First-principles data

Compound, Space group, Theory, Remark, Result
Br5PRb2, I4mm, DFT-HSE06, without LO-TO splitting, top zone-centre optical mode 394 cm-1
CuN2Sb, I-42d, DFT-HSE06, -, cell volume per atom 13.4 Å^3/atom
SrCaRh3Zn, R3m, DFT (LDA), -, electronic density of states near the Fermi level (within about 0.4 eV) 0.904 states/eV per atom
BaRh2Sb2, I4/mmm, DFT (LDA), -, cell volume per atom 23.6 Å^3/atom